Simulation summary

1. tetragonal intermetallic TiV3 (P4/nmm): DFT-r2SCAN bulk modulus 123 GPa
2. tetragonal zirconium nickel phosphide ZrNi4P2 (P4_2/mnm): DFT-r2SCAN net moment 0.00 μB/atom
3. orthorhombic barium chromium fluoride BaCrF5 (P2_12_12_1): r2SCAN+U density 4.83 g/cm³, energy above competing phases -77 meV/atom
4. POClF2 (Pnma): evGW0 calculated band gap 10.64 eV
5. Heusler LuCu2In: r2SCAN+rVV10 energy of formation -0.35 eV/atom
6. triclinic Mn6SbO12 (P-1): DFT-HSE06 net moment 1.21 μB/atom
7. rhombohedral iron chromium oxide FeCrO3 (R-3): DFT-r2SCAN shear modulus 94 GPa, Young's modulus 247 GPa
8. trigonal La3Sb2S (P-3m1): DFT-r2SCAN bulk modulus 62 GPa